Calculated properties

1. gas-phase dissociative ionization e⁻ + WO2(OEt)2 → WO2(OEt)⁺ + OEt + 2 e⁻: B2GP-PLYP-D3(BJ)//ωB97X-D3(BJ) (remark: not checked against measurements; a structure keeps a stray imaginary mode) thermodynamic threshold (T = 0 K) 13.14 eV
2. gas-phase dissociative electron attachment e⁻ + acnac → CH3C(O)CHC(CH3)N + CH3⁻, parent molecule: the neutral radical of the 4-methylamino-3-penten-2-onato ligand: CCSD(T)//ωB97X-D3(BJ) (remark: not checked against measurements) thermodynamic threshold (T = 0 K) 2.99 eV
3. gas-phase ion-pair formation e⁻ + NiCl2(NHMe2) → NiCl2⁻ + HNMe2⁺ + e⁻: r2SCAN-D4//ωB97X-D3(BJ) (remark: not checked against measurements) thermodynamic threshold (T = 0 K) 6.73 eV
4. the gas-phase ion-pair formation e⁻ + RhI(CO)3 → Rh(CO)3⁺ + I⁻ + e⁻: B2GP-PLYP-D3(BJ)//ωB97X-D3(BJ) (remark: not checked against measurements) thermodynamic threshold (T = 0 K) 7.45 eV
5. the gas-phase dissociative ionization e⁻ + ScCl3(CO) → ScCl3 + CO⁺ + 2 e⁻: ωB97M-V//ωB97X-D3(BJ) (remark: not checked against measurements) thermodynamic threshold (T = 0 K) 14.85 eV
6. gas-phase ion-pair formation e⁻ + GeCl2(NCMe) → GeCl2⁻ + MeCN⁺ + e⁻, NCMe: acetonitrile: CCSD(T)//ωB97X-D3(BJ) (remark: not checked against measurements) thermodynamic threshold (T = 0 K) 11.16 eV
7. the gas-phase dissociative ionization e⁻ + CF3CHFCHF2 → CHF2CFCF3⁺ + H + 2 e⁻, parent molecule: 1,1,1,2,3,3-hexafluoropropane: CCSD(T)//ωB97X-D3(BJ) thermodynamic threshold (T = 0 K) 14.10 eV
8. gas-phase dissociative electron attachment e⁻ + SiCl(NMe2)2 → SiCl(NMe2)⁻ + NMe2: ωB97M-V//ωB97X-D3(BJ) (remark: not checked against measurements) thermodynamic threshold (T = 0 K) 1.66 eV
9. the gas-phase ion-pair formation e⁻ + GeMe(OMe)2 → GeMe(OMe)⁺ + OCH3⁻ + e⁻: PBE0-D3(BJ)//ωB97X-D3(BJ) (remark: not checked against measurements) thermodynamic threshold (T = 0 K) 8.83 eV
10. gas-phase dissociative ionization e⁻ + Se(iPr) → Se + iPr⁺ + 2 e⁻: PBE0-D3(BJ)//ωB97X-D3(BJ) (remark: not checked against measurements) thermodynamic threshold (T = 0 K) 9.91 eV
11. gas-phase ion-pair formation e⁻ + Al(SiMe3)Cl2 → AlCl2⁻ + SiMe3⁺ + e⁻: CCSD(T)//ωB97X-D3(BJ) (remark: not checked against measurements) thermodynamic threshold (T = 0 K) 7.04 eV
12. dissociative electron attachment to gas-phase IrOBr₃ yielding IrBr₃⁻ + O: r2SCAN-D4//ωB97X-D3(BJ) (remark: not checked against measurements; a ground state's spin is unsure) thermodynamic threshold (T = 0 K) 1.24 eV
13. gas-phase dissociative ionization e⁻ + GaMe2(AsH3) → GaMe2 + AsH3⁺ + 2 e⁻: B2GP-PLYP-D3(BJ)//ωB97X-D3(BJ) (remark: not checked against measurements) thermodynamic threshold (T = 0 K) 9.90 eV
14. dissociative electron attachment to gas-phase BrCl yielding Cl⁻ and Br: r2SCAN-D4//ωB97X-D3(BJ) (remark: not checked against measurements) thermodynamic threshold (T = 0 K) -1.33 eV
15. electron-induced breakup of a free RhHCl₂ molecule into structurally rearranged RhHCl⁺, a neutral chlorine atom and 2 outgoing electrons: PBE0-D3(BJ)//ωB97X-D3(BJ) (remark: not checked against measurements; a ground state's spin is unsure) thermodynamic threshold (T = 0 K) 11.06 eV
16. gas-phase ion-pair formation e⁻ + Mg(OMe)2 → Mg(OMe)⁺ + OCH3⁻ + e⁻: r2SCAN-D4//ωB97X-D3(BJ) (remark: not checked against measurements) thermodynamic threshold (T = 0 K) 9.81 eV
17. the gas-phase dissociative ionization e⁻ + Si(CH2Ph)F3 → Si(CH2Ph)F2 + F⁺ + 2 e⁻: B2GP-PLYP-D3(BJ)//ωB97X-D3(BJ) (remark: not checked against measurements) thermodynamic threshold (T = 0 K) 24.32 eV
18. the gas-phase dissociative electron attachment e⁻ + C(OH) → C + OH⁻: ωB97M-V//ωB97X-D3(BJ) (remark: not checked against measurements) thermodynamic threshold (T = 0 K) 3.88 eV
19. gas-phase electron-impact dissociative ionization PO + e⁻ → O⁺ + P + 2e⁻: CCSD(T)//ωB97X-D3(BJ) (remark: not checked against measurements) thermodynamic threshold (T = 0 K) 19.49 eV
20. electron-induced heterolytic cleavage TeO₂F₂ → TeOF₂⁺ + O⁻ in the gas phase: r2SCAN-D4//ωB97X-D3(BJ) (remark: not checked against measurements) thermodynamic threshold (T = 0 K) 11.44 eV
21. gas-phase ion-pair formation e⁻ + MgEt2 → MgEt⁺ + C2H5⁻ + e⁻: B2GP-PLYP-D3(BJ)//ωB97X-D3(BJ) (remark: not checked against measurements) thermodynamic threshold (T = 0 K) 9.00 eV
22. the gas-phase ion-pair formation e⁻ + SiHFI2 → SiFI2⁺ + H⁻ + e⁻: ωB97M-V//ωB97X-D3(BJ) (remark: not checked against measurements) thermodynamic threshold (T = 0 K) 10.50 eV
23. the gas-phase dissociative ionization e⁻ + CoF2(OH) → CoF2 + OH⁺ + 2 e⁻: ωB97M-V//ωB97X-D3(BJ) (remark: not checked against measurements) thermodynamic threshold (T = 0 K) 14.98 eV
24. the gas-phase dissociative electron attachment e⁻ + MnBr → Mn + Br⁻: ωB97M-V//ωB97X-D3(BJ) (remark: not checked against measurements) thermodynamic threshold (T = 0 K) -0.56 eV
25. gas-phase dissociative ionization e⁻ + MoO2(NMe2)2 → MoO2(NMe2) + NMe2⁺ + 2 e⁻: ωB97M-V//ωB97X-D3(BJ) (remark: not checked against measurements; a ground state's spin is unsure; the ion is taken intact, though it has a lower isomer) thermodynamic threshold (T = 0 K) 12.07 eV
26. ionizing collision of an electron with a free HSCH₂CH₂SH molecule producing HSCHCH₂SH + H⁺ + 2e, parent molecule: 1,2-ethanedithiol: CCSD(T)//ωB97X-D3(BJ) (remark: not checked against measurements) thermodynamic threshold (T = 0 K) 17.56 eV
27. gas-phase dissociative electron attachment e⁻ + Ru(CO)(NH3) → Ru(NH3)⁻ (as loosely held pieces) + CO: r2SCAN-D4//ωB97X-D3(BJ) (remark: not checked against measurements) thermodynamic threshold (T = 0 K) 2.58 eV
28. the gas-phase ion-pair formation e⁻ + ZnH(OiPr) → Zn(OiPr)⁺ + H⁻ + e⁻: ωB97M-V//ωB97X-D3(BJ) (remark: not checked against measurements) thermodynamic threshold (T = 0 K) 10.77 eV
29. gas-phase dissociative electron attachment e⁻ + FeCpEt(CO) → FeEt(CO) + Cp⁻: r2SCAN-D4//ωB97X-D3(BJ) (remark: not checked against measurements; a ground state's spin is unsure) thermodynamic threshold (T = 0 K) 1.88 eV
30. fragmentation of gaseous Ta(OH)₂ into Ta(OH) and OH⁻ upon electron capture: PBE0-D3(BJ)//ωB97X-D3(BJ) (remark: not checked against measurements; a ground state's spin is unsure) thermodynamic threshold (T = 0 K) 4.21 eV
31. gas-phase dissociative ionization e⁻ + ZrMe(OMe) → Zr(OMe) + CH3⁺ + 2 e⁻: CCSD(T)//ωB97X-D3(BJ) (remark: not checked against measurements; a ground state's spin is unsure) thermodynamic threshold (T = 0 K) 12.42 eV
32. dissociative ionization of gas-phase WO₂F₂ by electron impact to give WO₂F⁺ + F + 2e⁻: r2SCAN-D4//ωB97X-D3(BJ) (remark: not checked against measurements) thermodynamic threshold (T = 0 K) 15.91 eV